r2SCAN+rVV10 gives Pb2Bi2Se5 in P-3m1 a V/N of 29.0 Å^3/atom.
r²SCAN predicts that NaPrPb (21-30) in P63/mmc has a WF of 2.61 eV.
HSE06 with independent particles gives RbSm2CuS4 in Cmcm an electronic contribution to the relative permittivity from HSE06 bands at the independent-particle level of 5.37 and an optical absorption coefficient at 248 nm (HSE06 bands) of 58.92 per μm.
r²SCAN predicts that Co2Ga2Ge in P-3m1 has a r2SCAN square-wire resistivity ρ (w = 8 nm, T = 300 K, any SOC correction included) of 21.1 μΩ cm, a Drude relaxation time at 300 K (r2SCAN, with any spin-orbit correction) of 16.9 fs, a r2SCAN Ziman electron-phonon resistivity at 77 K, SOC-corrected where applicable of 1.68 μΩ cm, a Drude plasma energy at the r2SCAN level, with any correction for the spin-orbit interaction of 4.75 eV, a temperature coefficient of the phonon-limited resistivity at 300 K (r2SCAN, with any spin-orbit correction) of 0.372 % per K and a resistivity anisotropy ρ_max/ρ_min of 1.51.
r²SCAN predicts that alpha-Ge (110) has a specific surface energy of 1.21 J m-2. Experimentally, Ge (Fd-3m) has a surface energy of 1.06 J/m² ({111} implied).
Meep, on r2SCAN gives CaGdPd2As2 in Pmn21 (gap: HSE06) a mask-induced best-focus difference between two pitches of 6.0 nm and a dense-line contrast of the mask of 97.0 %.
an optimally tuned hybrid (PBE-based, with a spin-orbit correction) gives Sr4SeS3 in C2/m a calculated smallest vertical gap minus fundamental gap at the optimally tuned hybrid level of 0.41 eV.
r²SCAN gives α-TiCr2 (100) (without spin polarization) a specific surface energy of 3.26 J m-2.